{"formula": "tetragonal Li2B4O7", "sg": "I4_1cd", "xc": "B3LYP", "lattice constant a [Å]": 9.519, "lattice constant c [Å]": 10.950, "experiment": "a = 9.47 Å"}